Calculated properties

PET-OMat-S (machine-learned potential) gives Zr5TaAu2 (P-4m2) a heat of formation of -0.3 eV atom⁻¹.

rigid-ion Morse (force field) predicts that Sr2CaO3 (P-3m1, #164) ((0001) plane strained biaxially by +1%) (remark: without LO-TO splitting) has a top zone-centre optical mode of 498 cm^-1.

LDA predicts that Tl2HSCl (P4mm, #99) (remark: doubtful) has a long-wavelength index of refraction (isotropic average) of 2.665.

TPSSh predicts that AgAu2TeSe3Br (Cm) has a computed bandgap energy of 1.4 eV.

PBEsol gives Ni3Rh (Pm-3m, #221) an electronic DOS in a window of about ±0.4 eV centered on the Fermi energy of 1.620 states/eV per atom, a spin polarization near the Fermi level of -34.41 % and a largest local magnetic moment (spin contribution) of 0.676 Bohr magnetons.

r²SCAN predicts that Sn4GeTe5 (I4) has a minimum optical phonon frequency ω_min at the Γ point (imaginary modes negative) of -32.89 cm^-1.

HSE06 gives Pb3Ge5 (Amm2, #38) an atomic volume of 29 Å³ per atom.

revTPSS predicts that La2BiO2 (I4/mmm) (+0.8% biaxial strain in the (001) plane) has an electronic DOS in a window of about ±0.2 eV centered on the Fermi energy of 0.160 states/eV per atom.